DFT results

We ran r2SCAN meta-GGA on Y12Co5Sn [Immm] and found that its Bader volume averaged over Y sites is 20.4 Å³, its Bader volume averaged over Co sites is 28.3 Å³ and its Bader volume averaged over Sn sites is 47.3 Å³.
When Ca2Fe9O13 [C2/m] is calculated with r2SCAN+U, the Bader volume averaged over Ca sites is 11.0 Å³, the Bader volume averaged over Fe sites is 8.6 Å³ and the Bader volume averaged over O sites is 12.1 Å³.
We ran r2SCAN meta-GGA on LaPd2Zn9 [I4_1/amd] and found that its Bader volume averaged over La sites is 22.6 Å³, its Bader volume averaged over Pd sites is 18.9 Å³ and its Bader volume averaged over Zn sites is 14.7 Å³.
When VRh8 [I4/mmm] is calculated with r2SCAN meta-GGA, the Bader volume averaged over V sites is 8.8 Å³ and the Bader volume averaged over Rh sites is 14.2 Å³.
When cesium uranate [I4/mmm] is calculated with r2SCAN meta-GGA, the Bader volume averaged over Cs sites is 34.4 Å³, the Bader volume averaged over U sites is 14.3 Å³ and the Bader volume averaged over O sites is 15.5 Å³.
We ran r2SCAN meta-GGA on Cu5O4(PO4)2 [P-1] and found that its Bader volume averaged over Cu sites is 9.2 Å³, its Bader volume averaged over P sites is 2.8 Å³ and its Bader volume averaged over O sites is 12.9 Å³.
When Eu2SnBr6 [R-3m] is calculated with r2SCAN+rVV10, the Bader volume averaged over Eu sites is 21.2 Å³, the Bader volume averaged over Sn sites is 24.1 Å³ and the Bader volume averaged over Br sites is 40.6 Å³.
We ran r2SCAN meta-GGA on Mg2Pd2Zn3 [C2/m] and found that its Bader volume averaged over Mg sites is 5.9 Å³, its Bader volume averaged over Pd sites is 24.4 Å³ and its Bader volume averaged over Zn sites is 15.3 Å³.
We ran r2SCAN meta-GGA on Na2BeB2O5 [C2/c] and found that its Bader volume averaged over Na sites is 8.3 Å³, its Bader volume averaged over Be sites is 1.4 Å³, its Bader volume averaged over B sites is 1.6 Å³ and its Bader volume averaged over O sites is 16.3 Å³.
We ran r2SCAN meta-GGA on HfNb2Al4 [I4/mmm] and found that its Bader volume averaged over Hf sites is 17.1 Å³, its Bader volume averaged over Nb sites is 18.2 Å³ and its Bader volume averaged over Al sites is 17.1 Å³.
We ran r2SCAN meta-GGA on Rh8Sn [I4/mmm] and found that its Bader volume averaged over Rh sites is 14.4 Å³ and its Bader volume averaged over Sn sites is 14.1 Å³.
When TiFePtAl [F-43m] is calculated with r2SCAN meta-GGA, the Bader volume averaged over Ti sites is 9.2 Å³, the Bader volume averaged over Fe sites is 14.8 Å³, the Bader volume averaged over Pt sites is 25.3 Å³ and the Bader volume averaged over Al sites is 6.3 Å³.
We ran r2SCAN meta-GGA on La2NiPtN [P4/mmm] and found that its Bader volume averaged over La sites is 20.6 Å³, its Bader volume averaged over Ni sites is 15.6 Å³, its Bader volume averaged over Pt sites is 29.7 Å³ and its Bader volume averaged over N sites is 12.0 Å³.
When CsInS2 [C2/c] is calculated with r2SCAN+rVV10, the Bader volume averaged over Cs sites is 37.4 Å³, the Bader volume averaged over In sites is 18.9 Å³ and the Bader volume averaged over S sites is 34.8 Å³.
When InSb2S4I [C2/m] is calculated with r2SCAN+rVV10, the Bader volume averaged over In sites is 15.1 Å³, the Bader volume averaged over Sb sites is 21.5 Å³, the Bader volume averaged over S sites is 26.3 Å³ and the Bader volume averaged over I sites is 40.2 Å³.
When Sc4In3Sn [Pmm2] is calculated with r2SCAN meta-GGA, the Bader volume averaged over Sc sites is 13.7 Å³, the Bader volume averaged over In sites is 34.1 Å³ and the Bader volume averaged over Sn sites is 36.0 Å³.